Calculated properties

Compound & System & Functional & Remark & log10(ν / s⁻¹) of the reaction out of the adsorbed state at 250 °C & Common logarithm of the forward reaction rate coefficient (per second, from the adsorbed state) at 250 °C \\
\hline
a-SiO$_{2}$ with a surface OH coverage of 4.1 per nm² & reaction O-[C5H15N2Si]* + Ru(EtCp)2 → O-Ru(EtCp)* + [C5H15N2Si]EtCp (Ru(EtCp)2 = bis(ethylcyclopentadienyl)ruthenium) at a full inhibitor layer of tris(dimethylamino)(methyl)silane (bound by SiMe(NMe2)3 + H* → SiC5H15N2* + C2H7N; 1.4 per nm²), less one molecule per cell,, 10 Pa gas pressure, 1.45 nm² cell & transition-state theory on r2SCAN+rVV10 & not checked against measurements; from a constrained structure, not a true saddle; one patch of a glass that a learned potential made; the slab has a lower form; with estimated vibrations & 12.7 & -36.9 \\